Calculated properties

monoclinic ZrO2(010) between TiN(001) electrodes with 5.5 more O per nm², Ti atom (bonded to 1 H at 1.75 Å and 6 N at 2.12 to 2.27 Å; bonded to the added H; 4.3 Å into the electrode from the electrode's outer plane) at interstitial H (3.3 Å into the electrode from the electrode's outer plane) in a stack by r²SCAN ΔSCF (remark: atoms' shifts narrowly missed their lab check; one small model of the interface; a lower structure may be missing) -> Ti 2p3/2 BE (vs. EF, calibrated to one measured line) 455.03 eV, Ti 2p core-electron binding energy (CEBE) minus its mean inside the electrode without the defect -0.01 eV
Mg on Ga's site near the interface of Al2O3 on GaN(0001), 6.2 Å into the GaN from interface 1, the Ga face, (0001), of GaN against Al2O3 by HISS (remark: one site in one model; shallow levels aren't counted) -> charge state with minimum formation energy at the GaN VBM 0.00 e, favored charge state under n-type-limit conditions, EF = EC of GaN -1 e
adsorbed Ti monomer on Cu(110) stretched biaxially by 3% by transition-state theory on r²SCAN+rVV10 (remark: not checked against measurements; the adatom is metastable, as it's lower once it enters or rearranges the surface) -> adatom hop rate per path along the easy diffusion direction at 25 °C 1.6e+09 s⁻¹, adatom hop rate per path along the easy diffusion direction at 100 °C 7e+09 s⁻¹, adatom hop rate per path along the easy diffusion direction at 250 °C 3.8e+10 s⁻¹, adatom hop rate per path along the easy diffusion direction at 400 °C 9.6e+10 s⁻¹
layered hexagonal phase of ZnO containing lithium at 8.33% and yttrium at 8.33% of the cation sites, constrained to stay flat, stress-free, one quasi-random Zn40Li4Y4O48 cell by r²SCAN+rVV10 (remark: not checked against measurements) -> total energy difference with respect to the wurtzite phase 63.2 meV per formula unit